First-principles data

According to r2SCAN meta-GGA, N(O) in trigonal FOY has a unpaired electrons (charge +5) of 0.0, a unpaired electrons (charge +4) of 1, a unpaired electrons (charge +2) of 1, a unpaired electrons (charge +1) of 0.0, a unpaired electrons (charge 0) of 1 and a unpaired electrons (charge -1) of 0.0.
At the r2SCAN meta-GGA level, Ti(Zn) in MgSe8Zn7 in F-43m, #216 (ordered alloy, Wyckoff position 4b, coordinated by 4 Se at an average distance of 2.47 Å) (remark: the spin is unsure) shows a unpaired electrons (charge +2) of 0.0, a unpaired electrons (charge +1) of 1, a unpaired electrons (charge 0) of 2, a local moment on the Ti atom (charge +1, in its PAW sphere) of 0.93 μB and a local moment on the Ti atom (charge 0, in its PAW sphere) of 1.62 μB.
According to r2SCAN+rVV10, N(i) in cristobalite-like GeSe2 in I-42d, #122 (remark: the spin is unsure; a lower state may be missing) has a unpaired electrons (charge +1) of 0.0, a unpaired electrons (charge 0) of 1, a unpaired electrons (charge -1) of 0.0 and a local moment on the N atom (charge 0, in its PAW sphere) of 0.15 μB.
According to r2SCAN meta-GGA, Mo(Mg) in MgSe4Zn3 in P-43m, #215 (alloy with an ordered atomic arrangement) (remark: the spin is unsure) has a unpaired electrons (charge +2) of 2, a unpaired electrons (charge +1) of 3, a unpaired electrons (charge 0) of 4, a unpaired electrons (charge -1) of 5, a local moment on the Mo atom (charge +2, in its PAW sphere) of 1.67 μB and a local moment on the Mo atom (charge +1, in its PAW sphere) of 2.41 μB.
At the r2SCAN meta-GGA level, Ir(Ga) in Al3GaP4 in P-43m, #215 (alloy with an ordered atomic arrangement) (remark: the spin is unsure) shows a unpaired electrons (charge +2) of 0.0, a unpaired electrons (charge +1) of 1, a unpaired electrons (charge -1) of 3, a local moment on the Ir atom (charge +1, in its PAW sphere) of 0.37 μB and a local moment on the Ir atom (charge -1, in its PAW sphere) of 1.23 μB.
At the r2SCAN meta-GGA level, a K atom occupying a Zn lattice site in inverse spinel SnZn$_2$O$_4$ in P4$_1$22 (on the 4c site with 4 O neighbours at a mean 1.99 Å) shows a unpaired electrons (charge 0) of 1 and a unpaired electrons (charge -1) of 0.0.
At the r2SCAN meta-GGA level, Ca(Zr) in HfO4Zr in Cmmm, #65 shows a unpaired electrons (charge 0) of 0.0, a unpaired electrons (charge -1) of 1 and a unpaired electrons (charge -2) of 0.0.
At the r2SCAN meta-GGA level, Be(Si) in CN4Si2 in Aea2, #41 shows a unpaired electrons (charge -1) of 1 and a unpaired electrons (charge -2) of 0.0.
According to r2SCAN meta-GGA, W(Al) in luzonite AlAs4Ga3 (alloy with an ordered atomic arrangement) (remark: the spin is unsure) has a unpaired electrons (charge +1) of 2, a unpaired electrons (charge -1) of 0.0 and a local moment on the W atom (charge +1, in its PAW sphere) of 1.58 μB.
According to r2SCAN meta-GGA, Y on Si's site in α-quartz SiO2 in P3221 has a unpaired electrons (charge +2) of 1.
At the r2SCAN+rVV10 level, Mo(Al) in Al2AsSb in P-4m2, #115 (alloy with an ordered atomic arrangement) (remark: the spin is unsure) shows a unpaired electrons (charge +1) of 2, a unpaired electrons (charge 0) of 3, a local moment on the Mo atom (charge +1, in its PAW sphere) of 1.85 μB and a local moment on the Mo atom (charge 0, in its PAW sphere) of 2.42 μB.
According to r2SCAN+rVV10, interstitial Co in Ge4Se3S in P-1 (an ordered alloy) (remark: a lower state may be missing) has a unpaired electrons (charge +1) of 2, a unpaired electrons (charge 0) of 1, a unpaired electrons (charge -1) of 0.0, a local moment on the Co atom (charge +1, in its PAW sphere) of 1.58 μB and a local moment on the Co atom (charge 0, in its PAW sphere) of 1.12 μB.
At the r2SCAN meta-GGA level, Pt(Si) in HfO4Si in I4_1/amd, #141 (remark: the spin is unsure) shows a unpaired electrons (charge +1) of 1, a unpaired electrons (charge 0) of 0.0, a unpaired electrons (charge -1) of 1, a unpaired electrons (charge -2) of 0.0, a unpaired electrons (charge -4) of 0.0 and a local moment on the Pt atom (charge +1, in its PAW sphere) of 0.45 μB.
According to r2SCAN+rVV10, Ag(i) in hexagonal MoTe2 (remark: the spin is unsure; a lower state may be missing) has a unpaired electrons (charge +1) of 0.0, a unpaired electrons (charge 0) of 1 and a local moment on the Ag atom (charge 0, in its PAW sphere) of 0.06 μB.